DFT results

Formula, Space group, System, experiment, Functional, Remark, Result
SnBiSbTe4, R3m, "sheet, 2 layers", -, LDA, -, hole mass (harmonic mean over directions) 0.401 m_e
BiSrBaCl, P4/mmm, "point defect V_Bi[0], 32-atom cell, from the pure elements", -, PBE+D3(BJ), doubtful: it includes the strain energy of another functional's geometry, formation energy 3.19 eV
wurtzite AlN, P6_3mc, -, band gap 6.0 eV (hexagonal), HSE06+D3(BJ)-ATM, -, calculated smallest direct gap 5.537 eV
ordered Sn0.5Ge2Si0.5N4, C2/m, "point defect Sn_Ge[0] (4-fold site), 28-atom cell", -, HSE06@PBE, -, calculated widest gap near the Fermi level 2.870 eV; calculated gap between filled and empty levels 2.870 eV
Sc2LuN3, P-3m1, -, -, MACE-MPA-0 (machine-learned potential), -, elastic constant C44 157.5 GPa
ordered Zr0.5Ti0.5Si, Pmn2_1, -, -, PBE, -, volume 16.4 Å³/atom
ordered TiCl1.5Br1.5, R3, "ultrathin sheet, 1 layer", -, PBE+D3(BJ), -, formation energy -1.50 eV/atom
CoW2B2, Immm, "(100) surface plane, 6.3 Å film", -, PBE, -, work function 4.71 eV
ordered Ba0.5Sr1.5CaMoO6, P-4m2, -, -, PBE, doubtful, hole mass (harmonic mean over directions) 1.669 m_e
W2NbS4Se2, Cm, "ultrathin sheet, 2 layers", -, PBE+D3(BJ), -, density of states within about 0.2 eV of the Fermi level 0.401 states/eV per atom
ordered Ga0.75Al0.25N, Cmm2, "point defect V_Al[0], under +1% of biaxial strain in the (110) plane, 32-atom cell", -, LDA, -, net spin moment of the cell 3 μB; largest spin moment on one atom 0.436 μB
Si2N2O, Cmc21, "Al substituting for Si, 1 in 12", -, PBE, "doubtful: the moment doesn't fit the electron count, so bands are partly filled on this k-mesh", net spin moment of the cell 0.813 μB; largest spin moment on one atom 0.100 μB
ordered In0.5Ga0.25Al0.25Sb, Pm, -, -, PBE, -, lattice constant a 7.870 Å; lattice constant b 4.544 Å; lattice constant c 7.887 Å; density 5.077 g/cm³; mean distance to the nearest neighbour 2.740 Å; mean distance from Ga to its 4 nearest neighbours 2.739 Å
GaAl3PSb2As, Pm, -, -, PBEsol, -, bulk modulus 64 GPa
BiSb3Se6, -, sheet, -, TPSS, -, electron affinity 4.94 eV
CoFeB, Fmmm, -, -, PBEsol, -, lattice constant a 4.127 Å; lattice constant b 6.940 Å; lattice constant c 7.135 Å; density 8.164 g/cm³; mean distance to the nearest neighbour 2.105 Å; shortest distance between two atoms 2.064 Å